SevenNet-0 (machine-learned potential) gives GeSeO (P31) a GeO2–GeSe2 mixing energy (P3121 endmembers as reference) of 118.6 meV per atom.